* quartz (silica) (P3₂21, trigonal), Zr_Si defect, charge -1, spin 1/2, about C2 symmetry, nucleus: O with 1 Si at 1.58 Å and 1 Zr at 2.00 Å, 2.0 Å from the atom with the most spin, mean of 2 alike: DD-PBE0 on HSE06 geometries (remark: a lower, rearranged state exists) ¹⁷O hyperfine coupling (A_xx + A_yy + A_zz)/3 -0.76 MHz, axial component of the ¹⁷O hyperfine tensor, (A∥ − A_iso)/2 -4.17 MHz, C_Q(¹⁷O) -2.58 MHz, N↑ − N↓ in the atom's Voronoi cell 0.051 electrons
* monoclinic hafnium oxide, Hᵢ-N_O, charge +1, spin 1/2, on the O site with 3 Hf at a mean 2.08 Å, about C1 symmetry, nucleus: O with 4 Hf at 2.16 to 2.30 Å and 1 H at 2.38 Å, 2.87 Å from the atom with the most spin: PBEsol on HSE06 geometries (remark: this charge is never the stable one) ¹⁷O hyperfine coupling (A_xx + A_yy + A_zz)/3 -2.71 MHz, axial component of the ¹⁷O hyperfine tensor, (A∥ − A_iso)/2 -4.49 MHz, C_Q(¹⁷O) -0.69 MHz, N↑ − N↓ in the atom's Voronoi cell 0.026 electrons
* IGZO (P2/m, monoclinic), V_In-W_In, Ga and Zn ordered in rows, charge +2, spin 1, on the In site with 6 O at a mean 2.19 Å and the In site with 6 O at a mean 2.19 Å, about C2 symmetry, nucleus: O with 2 Ga at 1.87 to 2.20 Å and 2 Zn at 1.97 Å, 2.94 Å from the atom with the most spin, mean of 2 alike: r2SCAN on HSE06 geometries (remark: in a test radical the isotropic part was over 25% off the all-electron value) ¹⁷O hyperfine coupling (A_xx + A_yy + A_zz)/3 -4.39 MHz, axial component of the ¹⁷O hyperfine tensor, (A∥ − A_iso)/2 -4.83 MHz
* HfSiO4 (I41/amd), N on O's site next to interstitial H, charge -1, spin 1/2, about C1 symmetry, nucleus: O with 1 Si at 1.61 Å and 2 Hf at 2.21 Å, 2.21 Å from the atom with the most spin: PBEsol on HSE06 geometries (remark: this charge is never the stable one; not a gapped ground state in this method) ¹⁷O hyperfine coupling (A_xx + A_yy + A_zz)/3 2.06 MHz, axial component of the ¹⁷O hyperfine tensor, (A∥ − A_iso)/2 -0.60 MHz, C_Q(¹⁷O) -2.31 MHz, N↑ − N↓ in the atom's Voronoi cell 0.025 electrons
* ordered Hf₀.₅Zr₀.₅O₂ (Pc, monoclinic), Ti_Hf defect, polar orthorhombic phase, Hf and Zr in alternate (001) planes, charge +1, spin 1/2, about C1 symmetry, nucleus: O with 1 Hf at 2.13 Å, 1 Ti at 2.14 Å, 1 O at 2.29 Å and 1 Zr at 2.29 Å, with the most spin: PBEsol on HSE06 geometries (remark: a lower, rearranged state exists) ¹⁷O hyperfine coupling (A_xx + A_yy + A_zz)/3 -34.0 MHz, axial component of the ¹⁷O hyperfine tensor, (A∥ − A_iso)/2 -72.3 MHz, C_Q(¹⁷O) -6.56 MHz, N↑ − N↓ in the atom's Voronoi cell 0.476 electrons
* A-lanthanum oxide, Oᵢ defect, charge +1, spin 1/2, about Ci symmetry, nucleus: O with 4 La at 2.38 to 2.41 Å and 1 O at 2.60 Å, 2.6 Å from the atom with the most spin, mean of 2 alike: DD-PBE0 on HSE06 geometries (remark: this charge is never the stable one) ¹⁷O hyperfine coupling (A_xx + A_yy + A_zz)/3 -4.39 MHz, axial component of the ¹⁷O hyperfine tensor, (A∥ − A_iso)/2 -5.73 MHz, C_Q(¹⁷O) -0.41 MHz, N↑ − N↓ in the atom's Voronoi cell 0.032 electrons
* alpha-Al2O3 (R-3c), Cu on Al's site, charge -1, spin 1/2, about C1 symmetry, nucleus: O with 3 Al at 1.83 to 1.94 Å and 1 Cu at 1.92 Å, 1.92 Å from the atom with the most spin, mean of 2 alike: HSE ¹⁷O hyperfine coupling (A_xx + A_yy + A_zz)/3 -42.4 MHz, axial component of the ¹⁷O hyperfine tensor, (A∥ − A_iso)/2 -12.7 MHz, C_Q(¹⁷O) 2.38 MHz, η_Q 0.62, N↑ − N↓ in the atom's Voronoi cell 0.067 electrons, site-projected net spin of s character (PAW sphere) 0.005 electrons
* m-zirconia, As_Zr defect, charge -2, spin 1/2, about C1 symmetry, nucleus: O with 3 Zr at 2.05 to 2.16 Å, 2.91 Å from the atom with the most spin: DD-PBE0 on HSE06 geometries (remark: this charge is never the stable one) ¹⁷O hyperfine coupling (A_xx + A_yy + A_zz)/3 -11.5 MHz, axial component of the ¹⁷O hyperfine tensor, (A∥ − A_iso)/2 -1.15 MHz, C_Q(¹⁷O) -0.87 MHz, N↑ − N↓ in the atom's Voronoi cell 0.014 electrons
* bixbyite In2O3 (Ia-3), Ca on In's site, charge +1, spin 1, on the In site with 6 O at a mean 2.18 Å, about Ci symmetry, nucleus: O with 4 In at 2.14 to 2.32 Å, 2.68 Å from the atom with the most spin, mean of 2 alike: HSE (remark: a lower, rearranged state exists) ¹⁷O hyperfine coupling (A_xx + A_yy + A_zz)/3 -7.87 MHz, axial component of the ¹⁷O hyperfine tensor, (A∥ − A_iso)/2 -10.3 MHz, C_Q(¹⁷O) -1.85 MHz, η_Q 0.40, N↑ − N↓ in the atom's Voronoi cell 0.119 electrons, site-projected net spin of s character (PAW sphere) 0.003 electrons